Calculated properties

According to HSE06 on r2SCAN geometries, a Ga atom (bonded to 6 O; to 5 O without the defect; 3.22 Å from the defect) at interstitial H (charge -1; as H on metal; nearest metals Ga at 1.5 Å, Ga at 2.5 Å, Ga at 2.8 Å, Ga at 3.2 Å and Ga at 3.4 Å) in am-Ga₂O₃ (remark: such values missed their lab check; a learned potential made the glass; usually not the lowest form at this charge) has a quadrupole coupling C_Q of ⁷¹Ga of 7.0 MHz.

At the r2SCAN+rVV10 level, a C atom (bonded to 2 H, O and C; one of 4 alike) of intact adsorbed Si(OEt)4 on hydroxylated (1̄11) face of monoclinic-phase ZrO₂ bearing 4.5 bridging OH groups per square nanometer (surface coverage 0.75 nm⁻²) (remark: a bond of the surface opens) shows a bond length C-H of 1.09 Å, a bond length C-O of 1.45 Å, a bond length C-C of 1.51 Å and a height above the adsorbate-free surface's top heavy atom of 1.7 Å.

At the DD-PBE0 on HSE06 geometries level, the sulfur-carbon pair (S_{O}–C_{O}) in monoclinic hafnium dioxide (charge -1, spin 1/2, on the O site with 4 Hf at a mean 2.20 Å and the O site with 3 Hf at a mean 2.08 Å, about C1 symmetry, nucleus: Hf with 6 O at 2.08 to 2.31 Å and 1 C at 2.17 Å, 2.17 Å from the atom with the most spin) (remark: this charge is never the stable one; the isotropic part lacks core polarization) shows an isotropic ¹⁷⁷Hf hyperfine coupling a of 186 MHz and an axial ¹⁷⁷Hf hyperfine coupling b (A∥ = a + 2b) of 14.3 MHz.

At the transition-state theory with Eckart tunneling on ωB97M-V//ωB97X-D3(BJ) level, the gas-phase reaction WF₆ + CH₃SH → W(CH₃S)F₅ + HF (remark: this method missed its lab check on rates) shows a log10 of the reaction probability per collision (100 °C, high-pressure limit) of -18.7, a log10 of the reaction probability per collision (200 °C, high-pressure limit) of -15.8, a log10 of the reaction probability per collision (300 °C, high-pressure limit) of -13.9 and a log10 of the reaction probability per collision (400 °C, high-pressure limit) of -12.5.

According to TASK on r2SCAN+rVV10 geometries, 2H-MoSe₂ (space group P63/mmc) with O replacing 2.08% of the Se atoms (6.7×10²⁰ cm⁻³) (periodically doped bulk layered solid, neutral dopants, cell held at the pristine r2SCAN+rVV10 size and shape, no spin-orbit interaction) (remark: the same calculation in HSE06 missed its lab check; other states lie between the host-like edges) has a calculated change in the band gap on doping (between the host-like band edges) of -0.003 eV.

According to spin-polarized r2SCAN+rVV10 on geometries relaxed without spin, the Pt(111)/w-Al₀.₆₇Sc₀.₃₃N(0001)/Pt(111) capacitor in short circuit (8 cation planes thick, ordered alloy with zigzag chains of the rarer cation, fcc Pt strained to fit the film, single domain, with 1/3 O added for each outermost cation at its top interface, at the top electrode) (remark: the same calculation in r2SCAN+rVV10 missed its lab check; an interface reacted; includes any change in the interface's bonding) has a change in the electron barrier on polarization switching (pointing away from the electrode minus toward it) of 0.58 eV.

At the TASK on r2SCAN+rVV10 geometries level, substitutionally doped 2H-MoTe₂ (P63/mmc, V on Mo, site fraction 12.5%, N_V = 1.6×10²¹ cm⁻³) (periodically doped bulk layered solid, neutral dopants, cell held at the pristine r2SCAN+rVV10 size and shape, no spin-orbit interaction) (remark: not checked against measurements; its carriers are neither clearly free nor bound; the valence band edge is ill-defined) shows a calculated mean energy of the minority-spin impurity band in the gap (above the valence band edge) of 0.23 eV, a calculated bottom of the minority-spin impurity band in the gap (above the valence band edge) of 0.14 eV, a calculated top of the minority-spin impurity band in the gap (above the valence band edge) of 0.36 eV, a filling of the minority-spin impurity band in the gap of 1 %, a share on V of the minority-spin impurity band in the gap of 11 % and a share on V's neighbors of the minority-spin impurity band in the gap of 17 %.

According to r2SCAN+rVV10, a C atom (bonded to H and 2 C; one of 5 alike) of intact adsorbed aniline on hydroxylated anatase TiO2(001), with 4.7 terminal OH per nm² (coverage 0.78 per nm²) (remark: the real surface's full reconstruction is left out) has a bond length C-H of 1.08 Å, a bond length C-C of 1.39 Å and a height above the adsorbate-free surface's top heavy atom of 1.4 Å.

At the r2SCAN meta-GGA level, the Mn_Co-C_i pair in cobalt metal (Fm3̄m) (108 atoms in the defect-free supercell) (remark: not checked against measurements; r2SCAN overstates cobalt's moment) shows a binding energy (of the most stable configuration found, positive if they attract) of 0.237 eV.

At the G0W0@ωB97X-D3(BJ)//ωB97X-D3(BJ) level, gaseous SeOCl (name: chlorooxoselenium) (remark: not checked against measurements) shows a binding energy of occupied level 13 (counted from the highest, with levels of like energy grouped) of 21.7 eV, a binding energy of occupied level 14 (counted from the highest, with levels of like energy grouped) of 26.2 eV, a binding energy of occupied level 15 (counted from the highest, with levels of like energy grouped) of 30.8 eV and a binding energy of occupied level 16 (counted from the highest, with levels of like energy grouped) of 31.6 eV.

According to r2SCAN+rVV10, the reaction Sn-O + NH3 → Sn-NH2 + H-O of one molecule with one Sn-O bond in ZnSnO₃ in non-crystalline form (encounter complex at a typical 2.04 Å bond, attacked Sn 6-fold coordinated by O, leaving O bound to 2 Sn and 1 Zn at 127° and 128° to the bond) (remark: a learned potential made the glass; other bonds change too) has a Bader charge of the attacked Sn of 2.51 e, a Bader charge of the leaving O of -1.28 e, a Bader charge of the molecule's N of -1.28 e and a Bader charge of the transferred H of 0.43 e.

At the r2SCAN+rVV10 level, the reaction Me* + H* → CH4 (ligand's removal by adsorbed hydrogen; following CH4 → Me* + H*) on bare W(110) (1.13 nm² cell) (remark: not checked against measurements) shows an activation barrier (from an intermediate) of 1.80 eV and a reverse barrier (from an intermediate) of 0.88 eV.

According to r2SCAN-D4//ωB97X-D3(BJ), the gas-phase ligand exchange TiCpCl3 + Al(CH3)3 → Ti(CH3)Cl3 + Al(CH3)2Cp (remark: not checked against measurements) has a reaction enthalpy at 298 K of 92.3 kJ/mol.

At the RPBE level, a dangling bond on an O atom bonded to two Hf, near the interface between amorphous HfO₂ and 1L WS₂ (1.2 Å into the amorphous HfO2 from interface 1, total charge 0, reaction: O-H + H′2 → O-H′ + HH′) (remark: one path at one site in one model; not checked against measurements) shows a forward barrier of 1.30 eV, a reverse barrier of 1.30 eV and a reaction energy (final less initial state) of 0.00 eV.

At the r2SCAN+rVV10 level, the etch step (*C)Si(OH)3 + H2O(g) → *CH + Si(OH)4(g) (H2O breaking the last Si-C back bond; once the site has reacted with 2 H2O) on 4H-SiC(0001), with one H on each top Si atom (0.98 nm² cell) (remark: may include the relief of strain in an etched pit; on the hexagonally stacked one of this polytype's two terraces) shows a zero-point correction to the reaction energy (from the separated reactants to the separated products) of 0.05 eV.

According to HSE06 on r2SCAN geometries, an In atom (bonded to 5 O; to 6 O without the defect; 2.59 Å from the defect) at an O vacancy (charge 0; the missing O was bonded to 2 In, 1 Ga and 1 Zn; nearest metals Zn at 1.7 Å, Ga at 2.0 Å, In at 2.4 Å, In at 2.6 Å and Ga at 3.2 Å) in amorphous InGaZnO_x (In/Ga/Zn molar ratio 4/1/1) (remark: such values missed their lab check, which had only other elements; a learned potential made the glass; the sign means little, as η is near 1) has a quadrupole coupling C_Q of ¹¹⁵In of 261 MHz.

According to DD-PBE0 on HSE06 geometries, the hydrogen-vacancy pair (Hᵢ–V_{O}) in zircon-type ZrSiO₄ (charge -2, spin 1/2, about C1 symmetry, nucleus: Si with 4 O at 1.59 to 1.64 Å, 3.23 Å from the atom with the most spin) has a net spin on the atom (in its Voronoi cell) of 0.004 electrons.

At the level of a mean-field microkinetic model on optB88-vdW//rev-vdW-DF2 (worse than guessing on published processes), thermal ALD of TiSi2 on Si-terminated C49-TiSi2(021) (axes a < c < b) from Ti(CH3CH(CH3)O)4, then SiH2Cl2 (doses: 10 Pa for 2 s then 100 Pa for 10 s, with 5 s purges) (remark: this model missed its lab check; growth from the precursor alone may be false; the model has no sink for the precursor's carbon, so any that stays limits growth; some by-products' volatility is assumed; no growth of TiSi2, with solid C favoured; that may be false, as this functional puts deposition too far uphill) shows a net Si growth per cycle (200 °C) of -0.0065 atoms/nm² and a net Ti growth per cycle (200 °C) of 0.00 atoms/nm².

According to r2SCAN ΔSCF on r2SCAN+rVV10 geometries, a Si atom (bonded to H and 3 Cl, and to O of the surface) of intact adsorbed SiHCl3 on hydroxylated wurtzite ZnO(0001) (5.6 bridging OH/nm²) (surface coverage 0.92 nm⁻²) (remark: not checked against measurements; the slab has an unscreened polarization field; at best metastable, as a reacted form is lower; a bond of the surface opens) has a core-level Si 2p3/2 binding-energy shift (relative to Si bonded to H and 3 Cl in gaseous SiHCl3) of -3.40 eV, an initial-state part of the Si 2p3/2 shift (relative to Si bonded to H and 3 Cl in gaseous SiHCl3) of -1.97 eV and a final-state (screening) part of the Si 2p3/2 shift (relative to Si bonded to H and 3 Cl in gaseous SiHCl3) of -1.43 eV.

At the DFT-LDA level, wurtzite ZnO alloyed with Mn at 8.33% of the cation sites (σ = 0, Zn₄₄Mn₄O₄₈ SQS (one configuration), lowest path found for P reversal of 48 f.u., no constraint on the path) (remark: not checked against measurements; a structure has almost no gap, so the k-mesh may be too coarse) shows a switching barrier of 65.0 meV per formula unit.

At the r2SCAN ΔSCF level, In on Ga's site next to O on N's site in wurtzite GaN (P63mc) (charge +1, atom: N with 3 Ga at 1.93 to 1.94 Å and 1 In at 2.09 Å, 2.1 Å from the defect) (remark: such values missed their lab check) shows a core-level N 1s binding-energy shift (relative to the perfect crystal) of 0.32 eV, an initial-state part of the N 1s shift (relative to the perfect crystal) of 0.38 eV and a final-state (screening) part of the N 1s shift (relative to the perfect crystal) of -0.06 eV.

At the harmonic transition-state theory on RPBE//rev-vdW-DF2 level, the elementary step Ir(acac)3* → Ir(CH₃C(O)CC(CH₃)O)(acac)2* + H* on Ir(211) with 5.5 CO nm⁻² preadsorbed (1.82 nm² cell, acac: acetylacetonate) (remark: may be too fast, as any rise to the separated fragments isn't counted; the reactant is unbound in this method, so this means little) shows a log10 of the forward rate constant in s⁻¹ (200 °C) of 3.2, a log10 of the forward rate constant in s⁻¹ (300 °C) of 4.9 and a log10 of the forward rate constant in s⁻¹ (400 °C) of 6.2.

According to optB86b-vdW on r2SCAN geometries, a potassium atom occupying a titanium lattice site in Ti₂CN (I4₁/amd) (atomically ordered alloy) (remark: not checked against measurements) has a solution energy (against bulk K and bulk Ti) of 8.70 eV.

At the rev-vdW-DF2 level, the band of the O-H stretch of OH bonded to Si (one mode per cell) at the reacting site before the step (O)2Hf(NEtMe)2* + H2O → (O)2Hf(NEtMe)(OH)* + HNEtMe (earlier: Hf(NEtMe)4 binds at O-H and loses NEtMe as HNEtMe, then the grafted group loses NEtMe as HNEtMe to another O-H) on amorphous SiO₂ slab bearing 4.1 OH per square nanometer of surface (cell area 1.5 nm²) (remark: such values missed their lab check in r2SCAN+rVV10; one small patch, and a learned potential made the glass) shows a harmonic wavenumber of 3700 cm-1.

According to PBEsol ΔSCF on r2SCAN+rVV10 geometries, a C atom (bonded to 3 H and N) of intact adsorbed HNEtMe on bare Mo(110) (coverage 0.89 per nm²) (remark: its lab check passed, but had no case like this) has a core-level C 1s binding energy (from the Fermi level, calibrated to one measured line) of 285.73 eV.

According to r2SCAN+rVV10 with HSE06 band edges, a rhenium atom occupying a magnesium lattice site in ordered Mg₀.₇₅Cd₀.₂₅Te (P4̄3m) (atomically ordered alloy, growth limit most favourable to defect formation, rhenium and magnesium chemical potentials of 0 and -1.81 eV, respectively, measured from the elements) (remark: not checked against measurements) has a formation energy with Fermi level at valence band top (charge +2) of 2.01 eV, a formation energy with Fermi level at valence band top (charge +1) of 2.63 eV, a formation energy with Fermi level at valence band top (charge -1) of 6.54 eV and a formation energy with Fermi level at valence band top (charge -2) of 10.10 eV.

According to DD-RSH-CAM, interstitial gold in ferroelectric LN (R3c) (remark: the guest may have taken a host atom's site; this charge state isn't settled) has a distance from the Au atom to its nearest neighbour, O (charge +5) of 1.95 Å, a distance from the Au atom to its nearest neighbour, O (charge +3) of 1.99 Å and a distance from the Au atom to its nearest neighbour, O (charge +1) of 2.18 Å.

According to PBE0-D3(BJ)//ωB97X-D3(BJ), MoO₂I₂(g) + HN(CH₃)₂(g) → MoO₂(N(CH₃)₂)I(g) + HI(g) (remark: the same calculation in ωB97M-V missed its lab check on activation energies) has an activation enthalpy at 298 K (from separated reactants, singlet path) of 18.1 kJ/mol.

According to LAK ΔSCF on r2SCAN geometries, an O atom (neighbours Ga at 1.89 Å (which has 4 O), Ga at 1.92 Å (4 O), Ga at 1.94 Å (4 O)) in amorphous In-Ga-O with In:Ga = 1:5 (non-defective cell, melt-quench realization 4) (remark: not checked against measurements; a learned potential made the glass) has a core-level O 1s binding-energy shift (relative to its element's mean in the defect-free film) of 0.97 eV.

At the LDA on r2SCAN+rVV10 geometries level, a free-standing (100) slab of polar orthorhombic (Pca21) ZrO₂ with 6 cation layers (P ∥ c, bare 1×2 slab cell, 1 Nb-for-Zr and 1 N-for-O substitutions per 51 Å², dopants in the top cation layer) (remark: not checked against measurements) shows a solution energy (taking up monoclinic NbON and giving off monoclinic ZrO2) of -0.047 eV per Nb and a change on doping in the vacuum-level step (face near the dopants minus far face) of -0.20 eV.

According to r2SCAN meta-GGA, interstitial Si in AlSb (F-43m) (charge +2) has a distance from Si to Al (the 4 nearest Al) of 2.79 Å, a stretching force constant between Si and Al (the 4 nearest Al) of 1.8 eV/Å², a distance from Si to Sb (the 6 nearest Sb) of 3.11 Å and a stretching force constant between Si and Sb (the 6 nearest Sb) of 0.6 eV/Å².

According to rev-vdW-DF2, the reaction Al(C2H5)2(Cp)* → Al(C2H5)(Cp)* + C2H5* on Al/Cu-terminated θ-CuAl2(101) has a Al-C distance in the transition state (breaking bond) of 2.18 Å, a magnitude of the transition state's imaginary frequency (rigid slab) of 88 cm-1, a net Bader charge on the adsorbate in the transition state of -0.26 e and a zero-point correction to the forward barrier of 0.00 eV.